According to PBEsol + Landauer transport, P substituting for Sc at the Σ3 (112)[1-10] symmetric tilt grain boundary in L12 Al3Sc (0.61 solute atoms per nm²) (remark: the same calculation in r2SCAN missed its lab check on pure metals' clean boundaries; may not be converged) has a solute contribution to the specific grain boundary resistance of 0.040 fΩ m², an areal resistance of 1.77 fΩ m², an average reflection probability R of 50.0 % and a Landauer conductance per unit area of 0.2822 ×10¹⁵ S/m². According to ωB97M-V//ωB97X-D3(BJ), the reaction SnFCl2(g) + e⁻ → SnFCl(g) + Cl⁻(g) (remark: not checked against measurements) has a thermochemical threshold at 0 K of -1.87 eV. According to RPBE-D3//r2SCAN+rVV10, Hf(MeCp)2Me(OMe) adsorbed on Si(100)-(2×1), with one Cl on each dimer atom (undissociated, 0.42 molecules/nm²) (remark: not checked against measurements; at best metastable, as a reacted form is lower in r2SCAN+rVV10) has a binding energy to the surface (negative if bound) of -0.53 eV. At the HSE06 on r2SCAN geometries level, an O atom (bonded to 2 In and 2 Zn at 2.03 to 2.30 Å) in low-density amorphous structure of InGaZnO4 at 5.24 grams per cubic centimetre (pristine structure from quench run 2) (remark: such values missed their lab check; a learned potential made the glass; the sign means little, as η is near 1) shows a ¹⁷O C_Q of -2.18 MHz. At the ωB97M-V//ωB97X-D3(BJ) level, the fragmentation pathway [AlHF2]⁺ → AlHF + [F]⁺ (gas phase) (remark: not checked against measurements) shows a reaction energy for dissociation at 0 K of 12.26 eV. At the r2SCAN + harmonic transition-state theory level, an O vacancy in the near-interface region of SiO2 on polar-face 4H-SiC (0.4 Å into the amorphous SiO2 from interface 2, the C face, (000-1), of 4H-SiC against SiO2, total charge 0, reaction: Si-C + H2O → Si-OH + H-C) (remark: one path at one site in one model; only H's modes are counted, with one too many at the saddle; no tunnelling; not checked against measurements) shows a forward kinetic isotope effect, kH/kD, at 125 °C of 0.9, a forward kinetic isotope effect, kH/kD, at 400 °C of 0.9, a kr,H/kr,D at 125 °C of 0.7 and a kr,H/kr,D at 400 °C of 0.8. According to LDA, an antiparallel bilayer of SnS2 sliding from AbC AcB to AbC BaC stacking (at +2% biaxial strain, sites lettered from the bottom, anions in capitals) (remark: not checked against measurements) has a 2D elastic stiffness c11 (single layer) of 65.1 N/m and a 2D elastic stiffness c12 (single layer) of 13.5 N/m. At the PBEsol level, charge-compensated Al-doped tetragonal HfO2 (P42/nmc) with Al on 6.25% of cation sites and vacancies on 1.56% of O sites (epitaxially strained to the (001) plane of the polar phase at -3% biaxial strain, in its own lowest-energy orientation, single Hf30Al2O63 SQS) (remark: the same calculation in r2SCAN+rVV10 missed its lab check; the tetragonal cell is distorted, and is tetragonal only on average) shows a ΔE relative to the polar Pca2_1 film of -2.0 meV per formula unit. According to ωB97M-V//ωB97X-D3(BJ), the gas-phase dissociative electron attachment e⁻ + HfF4(NMe3) → HfF3(NMe3)⁻ + F (remark: not checked against measurements) has a thermochemical threshold at 0 K of 6.61 eV. According to r2SCAN, an O atom (bonded to 3 Ga; 2.50 Å from the defect) at an O vacancy holding one H (charge +1; as H on metal; the missing O was bonded to 3 Ga; nearest metals Ga at 1.8 Å, Ga at 2.0 Å, Ga at 2.3 Å, Ga at 3.3 Å and Zn at 3.4 Å) in amorphous Ga-Zn oxide (Ga:Zn = 2:1) (remark: not checked against measurements; a learned potential made the glass; without the cell's charged background, about 0.2 eV higher per unit of positive charge; with the core hole its sign may differ) has an initial-state O 1s core-level binding energy shift relative to the O average in the defect-free film of -0.14 eV and an initial-state ΔBE(O 1s) vs. the same atom without the defect of 0.39 eV. At the transition-state theory on rev-vdW-DF2//r2SCAN+rVV10 level, the reaction Mo(cht)(CO)3 → Mo(cht)(CO)2* + CO (Mo(cht)(CO)3 = tricarbonyl(cycloheptatriene)molybdenum) at a full inhibitor layer of aniline (bound by aniline + OH* → C6H6N* + H2O; 4.5 per nm²), less one molecule per cell, on amorphous Al2O3 with 7.2 OH per 100 Å² of surface (supercell area 1.11 nm², p_gas = 10 Pa) (remark: not checked against measurements; from a constrained structure, not a true saddle; one patch of a glass that a learned potential made; the final products' energy is unknown; the slab has a lower form; with estimated vibrations) shows a log10 of the site-normalised net rate (s⁻¹) at 150 °C, parallel reactions not considered of -54.7, a log10 of the site-normalised net rate (s⁻¹) at 250 °C, parallel reactions not considered of -44.7 and a log10 of the site-normalised net rate (s⁻¹) at 350 °C, parallel reactions not considered of -37.8. At the r2SCAN+rVV10 level, one Zn atom on free-standing pristine monolayer 1T-HfSe2 (at the transition state for passing through) shows a distance from the sheet's mid-plane of 0.22 Å, a QB(Zn) of 0.48 e, a shortest Zn-Se distance of 2.24 Å, a shortest Zn-Hf distance of 2.56 Å and a deformation energy of the sheet of 3.18 eV. At the LDA + Landauer transport level, Mn-decorated Σ11 (113)[1-10] STGB of FCC Ir (dopant on Ir site, 1.17 dopant atoms/nm²) (remark: the same calculation in r2SCAN missed its lab check on pure metals' clean boundaries; what a magnetic solute adds depends strongly on the functional; may not be converged) shows a spin-up specific resistance of 0.589 fΩ m² and a RA_↓ of 0.653 fΩ m². At the LDA level, tetragonal ZrO2 (P42/nmc) whose O sites are 6.25% vacant, uncompensated (Zr32O60 supercell, cell shape and volume relaxed to zero stress) (remark: not checked against measurements) shows a smallest of the three pseudocubic lattice parameters of 5.020 Å, a bpc (apc ≤ bpc ≤ cpc) of 5.020 Å and a longest pseudocubic lattice constant of 5.091 Å. According to DD-PBE0 on r2SCAN geometries, an extra In atom in organosilicate glass (SiCOH) with one methyl group to each Si (Fermi level at mid-gap) (remark: not checked against measurements; the glass is a bond-switching model) has a charge state with the lowest formation energy of 1 e. At the r2SCAN ΔSCF on HSE06 geometries level, an N atom (bonded to 2 Si at 1.69 to 1.79 Å and 2 Al at 1.88 to 1.94 Å; 0.4 Å into the amorphous Si3N4 from the interface) in a stack of all-amorphous Al2O3-on-Si3N4 stack (remark: atoms' shifts narrowly missed their lab check; one small model of the interface) shows a N 1s XPS peak shift towards higher binding energy from the average position inside the amorphous Si3N4 of 0.73 eV.